Task: estimate the HSE06 ΔSCF result for a Zr atom (bonded to 6 O at 2.04 to 2.28 Å; 3.8 Å from the defect's centre; 1.4 Å into the orthorhombic Hf0.5Zr0.5O2 from the interface) at an O vacancy with added H (charge +3; 1.4 Å into the amorphous SiO2 from the interface) in a stack of orthorhombic Hf0.5Zr0.5O2(100) on amorphous SiO2 (remark: atoms' shifts narrowly missed their lab check; one small model of the interface; the alloy is an ordered stand-in; includes a wider rearrangement of the stack; atoms move off their sites; the passivant doesn't stay bonded at the defect).
Answer: core-level Zr 3d binding-energy shift (relative to the mean line inside the orthorhombic Hf0.5Zr0.5O2 without the defect) 0.96 eV